First-principles data

[transition-state theory on rev-vdW-DF2//r2SCAN+rVV10] amorphous SiO2 with 4.1 OH per nm², reaction O-H* + HfCl4 → O-HfCl3* + HCl at a full inhibitor layer of butylphosphonic acid (bound by BuPO3H2 + OH* → PC4H10O3* + H2O; 3.4 per nm²), 1.45 nm² cell, gas at 10 Pa (remark: not checked against measurements; an unconfirmed saddle; one patch of a glass that a learned potential made; the slab has a lower form; with estimated vibrations): log k (base 10, k in s⁻¹) for the surface reaction from the adsorbed state at 250 °C = -10.2
[LAK] V_O in a TaN(001)/a-Al2O3/TaN(001) stack, in the a-Al2O3 dielectric, 8.8 Å from the terminating plane of the electrode at interface 2, first shell of 3 Al, density per area 8.0×10¹³ cm⁻² (remark: one site in one model; includes another atom's leaving its site): charge state at the electrode Fermi level = 0.00 e
[r2SCAN+rVV10//rev-vdW-DF2] MoH2(ads) → MoH(ads) + H(ads) on the Mo(110) surface (remark: the same calculation in rev-vdW-DF2 missed its lab check): energy barrier for the surface reaction from the adsorbed initial state = 0.21 eV
[r2SCAN ΔSCF on r2SCAN+rVV10 geometries] bare amorphous InGaZnO4, C atom (in CH3; bonded to 3 H, and to In of the surface) of reacted ZnMe2 (split into CH3Zn (on O) and CH3 (on In)), coverage 0.86 per nm² (remark: not checked against measurements; one small patch, and a learned potential made the glass; other products may be lower): core-level C 1s binding-energy shift (relative to C bonded to 3 H and Zn in gaseous ZnMe2) = 0.06 eV, initial-state part of the C 1s shift (relative to C bonded to 3 H and Zn in gaseous ZnMe2) = 1.50 eV, final-state (screening) part of the C 1s shift (relative to C bonded to 3 H and Zn in gaseous ZnMe2) = -1.44 eV
[r2SCAN+rVV10] MFM capacitor at 0 V (ferroelectric: tetragonal P4mm BaTiO3 (001), both electrodes: Au (001)), 16 cation planes thick, ending in TiO2 below and BaO above, fcc Au strained to fit the film, abrupt single-domain model, polarized toward the top interface, at the interface that the polarization points toward (remark: not checked against measurements): surface density of contacts between the film's Ba and the electrode's Au = 31.8 per nm², smallest interatomic separation between film-side Ba and electrode-side Au = 3.26 Å, average Ba–Au contact length (Ba in the film, Au in the electrode) = 4.02 Å
[r2SCAN+rVV10] 2-atom Au cluster on bare NiSi(010), in the setting Pnma, whose b is the shortest axis, minimum-energy geometry found, adsorbate–surface reaction allowed (remark: may include a change of the surface itself; it reacts with the surface, and a lower structure may well be missing; the thin slab distorts; the surface is metastable, as it has a lower form): shortest Au-Au bond length in the cluster = 2.93 Å, min. distance to a surface silicon atom = 2.39 Å, cluster net charge from Bader analysis = -1.21 e, sum of the Hirshfeld spin moments of the cluster atoms = 0.0 Bohr magnetons, adhesion energy of the cluster to the support, without cluster relaxation energy (positive = attractive) = 6.36 eV
[PBEsol + Kubo-Greenwood] Ru [P6_3/mmc], Si randomly substituted for Ru, 3.1 defects per 100 lattice sites, static lattice, directionally averaged (remark: not checked against measurements): ρ_res = 23.0 uOhm cm, ρ_res/c (c = defect concentration) = 7.4 μΩ cm per % of sites
[HSE06-D3(BJ)//r2SCAN+rVV10] GaF3(01-12) at its fivefold site, ligand transfer F* + SiHCl(CH3)2 → Cl* + SiHF(CH3)2, which hands Cl to a top Ga atom (originally bonded to 5 F), 2.01 nm² cell (remark: r2SCAN+rVV10 missed its lab check on barriers; the ligand ends on another atom): effective barrier including desorption, defined as the largest rise from any state to a later state = 0.63 eV